Computed values

| compound | symmetry | system | method | remark | d(Ca–O) of the most stretched bond at shear strain γ = 42% [Å] | d(Ca–O) of the most stretched bond at shear strain γ = 45.5% [Å] | d(Ca–O) of the most stretched bond at shear strain γ = 49% [Å] | d(Ca–O) of the most stretched bond at shear strain γ = 52.5% [Å] |
|---|---|---|---|---|---|---|---|---|
| CaO | Fm-3m | in shear on (111) along [11-2], other stresses relaxed | r²SCAN | past the first instability in r2SCAN | 2.807 | 2.856 | 2.906 | 2.958 |